{"formula": "Fe-langasite Sr3Fe3TaSi2O14", "xc": "r2SCAN+U", "specific heat at constant volume at 298 K [J/g·K]": 0.473}
{"formula": "Na4P2S6", "sg": "C2/m", "xc": "r²SCAN", "upper limit of the phonon spectrum [cm⁻¹]": 612, "highest LO phonon frequency at Γ [cm⁻¹]": 611, "arithmetic mean of the phonon frequencies [cm⁻¹]": 232, "Debye temperature from the mean lattice vibrational frequency [K]": 446, "largest phonon DOS gap [cm⁻¹]": 87, "zero-point energy [meV per atom]": 43.2}